At the PBEsol level, the complex formed by a substitutional In dopant and a vacancy in hcp Co in P63/mmc (at the lowest point of the migration energy curve) shows a local magnetic moment on the solute atom of -0.1 Bohr magnetons and a defect-induced change in total magnetic moment of -4.4 Bohr magnetons.

At the PBEsol level, Si on Ni's site next to a vacancy of Ni in Ni in Fm-3m (in the lowest form on its migration path) shows a local magnetic moment on the solute atom of -0.1 Bohr magnetons and a defect-induced change in total magnetic moment of -3.2 Bohr magnetons.

According to PBEsol, the complex formed by a substitutional Mo dopant and a vacancy in Ag (at the lowest point of the migration energy curve) has a local magnetic moment on the solute atom of 2.0 Bohr magnetons and a defect-induced change in total magnetic moment of 2.9 Bohr magnetons.